Computed values

| crystal | system | functional | remark | net Rh growth per cycle (200 °C) [atoms/nm²] |
|---|---|---|---|---|
| thermal-mode ALD Rh on Rh(111) (precursor: Rh(CH2CHCH2)(CO)2, co-reactant: NH3) | doses: 10 Pa for 2 s then 100 Pa for 10 s, with 5 s purges | a mean-field microkinetic model on rev-vdW-DF2 (worse than guessing on published processes) | this model missed its lab check; the model has no sink for the precursor's carbon, so any that stays limits growth; no growth of Rh, with solid C favoured; that may be false, as this functional puts deposition too far uphill; not yet steady | 0.053 |